Calculated properties

Within r²SCAN, O_C at the Si core of the 30° Shockley partial dislocation in cubic SiC [F-43m] (Burgers vector 1/6⟨112⟩, line along ⟨110⟩, glide plane (111), core structure: glide set, with its core atoms paired along the line, one defect per 12.3 Å of line) is found to have a dNN(O), bulk, q = +2 of 2 Å and a Löwdin partial charge of O in the bulk for the +2 charge state of -0.68 e.
Within r²SCAN, hexagonal GaN [P63mc] (WZ, [10-11] tension, other σij = 0) is found to have a d(Ga–N) of the most stretched bond at tensile strain ε = 0% of 1.949 Å, a d(Ga–N) of the most stretched bond at tensile strain ε = 1% of 1.955 Å, a d(Ga–N) of the most stretched bond at tensile strain ε = 2.5% of 1.967 Å, a d(Ga–N) of the most stretched bond at tensile strain ε = 5% of 1.990 Å, a d(Ga–N) of the most stretched bond at tensile strain ε = 7.5% of 2.017 Å and a d(Ga–N) of the most stretched bond at tensile strain ε = 10% of 2.052 Å.
Within RPBE, substitutional Zn on Ti sites at the (011) twin boundary of C54-TiSi2 (areal solute density 1/1.13 nm⁻², indices referred to a cell with a < b < c) (remark: not checked against measurements; the fracture surfaces are metastable) is found to have a Rice-Wang change in work of separation per solute atom, solute at its most stable site on either fracture surface (negative if embrittling) of -1.94 eV.
MoF6 adsorbed on TiN(111), with a full layer of F in the places of the next N (0.93 nm² cell) was studied in transition-state theory on optB88-vdW//r²SCAN+rVV10 (remark: not checked against measurements; includes a rearrangement of the surface), where its Arrhenius Ea for molecular desorption at 250 °C equals 1.67 eV, its log10 of the first-order rate constant for molecular desorption in s⁻¹ at 150 °C equals -4.0, its log10 of the first-order rate constant for molecular desorption in s⁻¹ at 250 °C equals -0.1, its log10 of the first-order rate constant for molecular desorption in s⁻¹ at 350 °C equals 2.4 and its log10 of the first-order rate constant for molecular desorption in s⁻¹ at 450 °C equals 4.3.
Within PBE0-D3(BJ), the gas-phase reaction Mo(CH2CHCH2)4 → Mo(CH2CHCH2)2 + CH2CHCH2CH2CHCH2 (remark: not checked against measurements; a ground state's spin is unsure) is found to have a ΔrH(298 K) of 202.3 kJ/mol and a ΔS_rxn (298 K, 1 bar) of 266 J/(mol K).
the reaction H2O* + O* → 2 OH* on Si-terminated tetragonal MoSi2(112) precovered with 14.5 O per nm² (1.24 nm² cell) was studied in harmonic transition-state theory on optB88-vdW//rev-vdW-DF2 (remark: the same calculation in rev-vdW-DF2 missed its lab check on clean surfaces' barriers; the surface itself rearranges; the layer rearranges into a lower form than its reference; the layer has a lower arrangement that the search missed; may include a further rebuilding of the surface), where its log10 of the reverse rate constant in s⁻¹ at 300 °C, per site at unit coverages equals 10.3.
solid C8H22Cl2Ge3N2 (SMILES [CH3][Ge]([CH3])([CH3])[N]1CC[N]([Ge]([CH3])([CH3])[CH3])[Ge]1([Cl])[Cl]) (molecular crystal, space group Pbcn, 4 formula units per primitive cell, hypothetical packing copied from the Si analogue) was studied in rev-vdW-DF2, where its mass density equals 1.762 g/cm³, its min(a, b, c) equals 6.781 Å, its second-longest unit-cell edge equals 13.625 Å and its greatest of the three unit-cell edge lengths equals 17.752 Å.
Within rev-vdW-DF2, Ru(CH2CHCHCH)(PhEt) adsorbed on Ru(0001) (PhEt: ethylbenzene) is found to have a q_ads (Bader) of -0.26 e, a change in work function due to adsorption of one adsorbate per 1.59 nm² of -1.22 eV and a top harmonic vibrational frequency of the adsorbed species of 3111 cm⁻¹.
Within r²SCAN+rVV10, the 180° polarization domain wall on the (100) plane of orthorhombic Hf0.5Zr0.5O2 (space group No. 29, Pca2_1) (with the tetragonal pattern kept and the polar layers shifted by half a cell, cations ordered in planes that alternate along c, at -2% biaxial strain across the polar axis) is found to have a mean Hf bond length inside a domain of 2.126 Å, a mean Zr bond length inside a domain of 2.142 Å, a mean Hf bond length at the domain wall of 2.163 Å, a mean Zr bond length at the domain wall of 2.177 Å, a d_mean(Hf) at the domain-wall-motion transition state of 2.178 Å and a d_mean(Zr) at the domain-wall-motion transition state of 2.187 Å.
Within detailed balance with unit sticking on optB88-vdW//rev-vdW-DF2, CH3F adsorbed on Si-terminated TaSi2(10-12) (remark: the same calculation in rev-vdW-DF2 missed its lab check on binding energies) is found to have a log₁₀ of the desorption rate coefficient in s⁻¹ at 200 °C of 11.5, a log₁₀ of the desorption rate coefficient in s⁻¹ at 300 °C of 11.8 and a log₁₀ of the desorption rate coefficient in s⁻¹ at 400 °C of 12.0.
A Zn atom (bonded to 4 O; 3.54 Å from the defect) at interstitial H (charge -1; as H on metal; nearest metals In at 1.8 Å, Ga at 2.2 Å, Zn at 2.3 Å, In at 3.1 Å and In at 3.3 Å) in amorphous 3:1:2 indium-gallium-zinc oxide was studied in LAK on r²SCAN geometries (remark: such values missed their lab check; a learned potential made the glass; usually not the lowest form at this charge), where its ⁶⁷Zn quadrupole coupling constant (C_Q) equals -18.9 MHz.
Within HSE06, an interstitial palladium atom (Pd_i) in α-Si3N4 (remark: a lower state may be missing; this method missed its lab check on levels) is found to have a 300 K emission peak width (FWHM) for capture of a CBM electron by the +1 charge state of 0.62 eV.
A Ga atom (bonded to 4 O; 2.83 Å from the defect) at interstitial H (charge -1; as H on metal; nearest metals Ga at 1.7 Å, Ga at 1.7 Å, Ga at 2.8 Å, Ga at 3.1 Å and Zn at 3.3 Å) in amorphous 2:1:1 indium-gallium-zinc oxide was studied in r²SCAN (remark: not checked against measurements; a learned potential made the glass; usually not the lowest form at this charge; without the cell's charged background, about 0.2 eV higher per unit of positive charge; with the core hole its sign may differ), where its Ga 1s BE shift (initial state only) vs. mean Ga BE of the defect-free film equals 0.24 eV and its initial-state Ga 1s core-level shift (CLS) from the same atom's binding energy in the pristine structure equals 0.13 eV.
Within r²SCAN+rVV10, H2 adsorbed on fluorinated monoclinic HfO2(001), with 7.6 bridging F per nm² (coverage 0.95 per nm², intact) (remark: one of several forms of this termination; the surface is metastable, as it has a lower form) is found to have a deformation energy of the surface of 0.02 eV, an adsorbate distortion energy of 0.00 eV, an interaction term of the adsorption energy, with adsorbate and surface in their deformed geometries of -0.24 eV, a nonlocal correlation contribution to the adsorption energy (dispersion) of -0.06 eV, a ΔZPVE upon adsorption of 0.12 eV and a top harmonic vibrational wavenumber of the adsorbate of 4245 cm⁻¹.
Within PBEsol on HSE06 geometries, a complex of an interstitial hydrogen atom and substitutional fluorine on the oxygen site (H_i–F_O) in sinoite (Si2N2O) (charge -1, spin 1/2, about Cs symmetry, nucleus: H with 2 Si at 1.76 to 1.77 Å, part of the defect, 1.76 Å from the atom with the most spin) (remark: this charge is never the stable one) is found to have an isotropic ¹H HFCC a_iso of 237 MHz, a ¹H dipolar hyperfine coupling T (A∥ = a_iso + 2T) of 3.39 MHz and a ∫(ρ↑ − ρ↓) dV over the atom's Voronoi cell of 0.187 electrons.
The reaction Si-OH + HCl → Si-Cl + H2O of one molecule with one Si-OH bond in a-SiO2 (1 OH per 6 Si, Si36O75H6 supercell) (at one 1.61 Å bond picked for a low transition state, with the attacked Si bonded to 4 O, and the leaving O to 1 H and 1 Si at an angle of 125° to the bond, before the molecule comes) was studied in r²SCAN+rVV10 (remark: the glass is a bond-switching model), where its QTAIM charge of the attacked Si center equals 3.27 e and its Bader charge on the leaving O atom equals -1.47 e.